Calculated properties

| formula | system | functional | remark | result |
|---|---|---|---|---|
| bare Si(100) p(2x2) slab with tilted dimers | one impact of a neutral 25 eV F atom, incident along the normal, on a line that passes 1.79 Å from Si at the top and 0.84 Å from Si 1.4 Å below the top, slab at 0 K, depths below the host's highest atom, negative above it | r2SCAN molecular dynamics | one trajectory, not a mean | substrate kinetic energy E_k at 0.6 fs 0.00 eV; substrate kinetic energy E_k at 4.4 fs 0.00 eV; substrate kinetic energy E_k at 8.2 fs 0.02 eV; substrate kinetic energy E_k at 12 fs 0.06 eV; substrate kinetic energy E_k at 15.7 fs 0.08 eV; substrate kinetic energy E_k at 19.5 fs 0.17 eV |
| bare Cu2O(111) | B atom (in B2H6; bonded to 4 H, and to Cu of the surface) of reacted B2H6 (rearranged), coverage 0.81 per nm² | r2SCAN ΔSCF on r2SCAN+rVV10 geometries | its lab check passed, but had no case like this; another termination may be more stable; the surface is metastable, as it has a lower form; includes a rearrangement of the slab; other products may be lower | BE(B 1s) relative to E_vac of the surface prior to adsorption (single-line experimental calibration) 193.70 eV |
| adsorbate-free Mo(110) | C atom (bonded to 3 H and C; C-C 1.51 Å) of intact adsorbed Ru(EtCp)2, coverage 0.89 per nm² | PBEsol ΔSCF on r2SCAN+rVV10 geometries | its lab check passed, but had no case like this; partly dissociated, with a bond stretched by over 18% | BE(C 1s) relative to the Fermi edge with single-line experimental calibration 284.76 eV |
| a-Al2O3 on a-In3GaZn2O8 | Zn atom (bonded to 4 O at 1.91 to 2.05 Å; 1.7 Å from the defect's centre; 5.2 Å into the amorphous In3GaZn2O8 from the interface) at an O vacancy (charge +2; 5.2 Å into the amorphous In3GaZn2O8 from the interface) in a stack | HSE06 ΔSCF | atoms' shifts narrowly missed their lab check; one small model of the interface; includes a wider rearrangement of the stack | Zn 2p core-electron binding energy shift (ΔCEBE), zeroed at the interior average of the amorphous In3GaZn2O8 film without the defect 0.73 eV |